Simulation summary

Calculations on AgInSe₂ [R3̄m] with LAK yield a D(E) averaged from about 0.4 eV below to about 0.4 eV above EF of 0.211 states/eV per atom.